DFT results

ordered Ga$_{0.5}$Al$_{0.5}$N in P3m1 ((11-20) biaxial strain, ε = +2%) was studied in SevenNet-0 (machine-learned potential), where its lowest zone-centre optic mode frequency (negative when imaginary) equals 177.0 cm⁻¹.